First-principles data

crystal, symmetry, system, theory, remark, result
WSTe, #164, -, DFT-PBE, doubtful: the gap is so narrow that the bands may be inverted, effective mass of electrons 0.69 m₀
Ca3Hg2, -, "(100) film, about 8 Å thick", DFT-PBE, -, workfunction 3.01 eV
TaHfSe3Te, #6, "neutral vacant hafnium site (next to 3 Se and 3 Te), 24-atom supercell", DFT-PBE, -, mean density of states in a window of roughly ±0.4 eV centred on EF 0.383 states/eV per atom
AlGaInN3, #44, "neutral vacant nitrogen site (next to 2 Ga and 2 In), 30 atoms per supercell, pure elements as reference", PW91, doubtful: it includes the strain energy of another functional's geometry, energy of formation 2.07 eV
orthorhombic NiGe, #62, "(001) face, film 8.6 angstroms in thickness", DFT (r2SCAN), -, workfunction 4.62 eV
C, -, sheet, DFT (LDA), -, workfunction 4.55 eV
Cd2SeS, #115, -, DFT (LDA), -, max. Γ phonon freq. (computed cell) 283.2 1/cm; mixing energy relative to CdS and CdSe in the F-43m structure 5.772 meV/atom
SrGeTeS6, #149, "(11-20) face, film 6.3 angstroms in thickness", DFT-PBEsol, "doubtful: the cells may differ in a second way, such as a distortion that only some of them made, so their differences needn't come from the stated change", electron affinity 4.62 eV
AgAu, P4/mmm, "(101) surface, 11.7 Å film", DFT-PBE, doubtful: it includes the strain energy of another functional's geometry, surface energy σ 0.76 J/m²
β-Nb2N, #162, -, DFT-PBEsol, -, V/N 13.2 Å^3/atom
Cd3MgS2Se2, #8, "(010) face, film 4.2 angstroms in thickness", DFT-PBE, -, electron affinity 3.50 eV
Cu3InO2, #166, -, DFT-PBE, -, cell length a 5.937 Å; c-axis length 9.818 Å
WNbTaS6, #8, -, DFT (LDA), doubtful: it includes the strain energy of another functional's geometry, enthalpy of formation -1.27 eV atom⁻¹
Sr2BaO3, #164, "neutral vacant strontium site, 24-atom supercell", hybrid DFT (HSE06), -, theoretical width of the largest electronic gap close to EF 3.368 eV; theoretical electronic gap between occupied and empty levels 0.087 eV; net magnetic moment of the simulation cell (spin only) 2 Bohr magnetons; largest local magnetic moment (spin contribution) 0.272 Bohr magnetons
Pd2Ir2GeSi, #156, "(11-20) face, film 8.2 angstroms in thickness", DFT (LDA), doubtful: it includes the strain energy of another functional's geometry, surface energy σ 2.13 J/m²
WTaS3Se, #156, "antimony substitutional on tantalum, sublattice concentration 1/4", rVV10, doubtful: it includes the strain energy of another functional's geometry, substitution energy E_sub 4.30 eV
TiZrTe4, #10, "2D form, thickness of 2 layers", PBE+D3(BJ), -, workfunction 4.87 eV
NbYO4, #13, "neutral fluorine in an interstitial position, 24-atom supercell", DFT-PBEsol, "doubtful: the moment doesn't fit the electron count, so bands are partly filled on this k-mesh", net magnetic moment of the simulation cell (spin only) 0.783 Bohr magnetons; largest local magnetic moment (spin contribution) 0.126 Bohr magnetons
MnRhAs, P-62m, "Cu substituting for Rh, 16.7% Cu", DFT (LDA), -, mean density of states in a window of roughly ±0.4 eV centred on EF 0.598 states/eV per atom; spin polarization ratio near the Fermi energy -44.88 %; net magnetic moment of the simulation cell (spin only) 17.89 Bohr magnetons; largest local magnetic moment (spin contribution) 3.060 Bohr magnetons
ScMgGe2, #38, "(010) face, film 6.1 angstroms in thickness", DFT-PBE, -, workfunction 3.63 eV
Ni2GeSi, #25, "(110) face, film 6.8 angstroms in thickness", DFT-PBE, -, workfunction 4.54 eV
orthorhombic SnSe, #62, "aluminum substitutional on tin, 12.5% Al doping", DFT (LDA), -, net magnetic moment of the simulation cell (spin only) 1 Bohr magnetons; largest local magnetic moment (spin contribution) 0.538 Bohr magnetons
Nb, Im-3m, "(001) surface, 16.5 Å film", rev-vdW-DF2, -, mean density of states in a window of roughly ±0.2 eV centred on EF 1.243 states/eV per atom
Ag3Sb, Pmm2, -, DFT-PBEsol, -, mean density of states in a window of roughly ±0.4 eV centred on EF 0.285 states/eV per atom